BaLa2O2 (I4/mmm) | GGA-PBEsol (remark: the magnetic order is undecided) | net spin moment 0.3 μ_B/atom